Simulation summary

(111) surface of silicon with one H atop every top-layer Si atom, etch step (*Si)3SiF + HF(g) → (*Si)2SiF2 + *SiH (HF breaking the Si-Si back bond), in-plane supercell area: 1.15 nm2 by r2SCAN+rVV10 => length of the new Si-F bond in the product 1.61 Å, length of the new Si-H bond in the product 1.50 Å
α-quartz SiO2(0001) with 9.7 OH per nm², all in geminal Si(OH)2 pairs, etch step (*O)2Si(OH)2 + HF(g) + H2O(g) → (*O)SiF(OH)2 + *OH + H2O(g) (HF breaking the Si-O back bond, with H2O as the proton's relay), in-plane supercell area: 1.44 nm2 by r2SCAN+rVV10 => length of the new Si-F bond in the product 1.59 Å, length of the new O-H bond in the product 0.97 Å